When Ac4Pt3Te in P6_3/mmc is calculated with DFT (r2SCAN), the calculated band gap is 0.0 eV.